When Sr2NbTiO6 (I4/m, tetragonal) is calculated with MACE-MPA-0 (machine-learned potential), the average volume per atom is 12.9 Å³/atom. When Ga2AlN3 (P3m1) (P3m1 order with 17% unlike pairs) is calculated with DFT-r2SCAN, the formation energy is -0.97 eV atom⁻¹.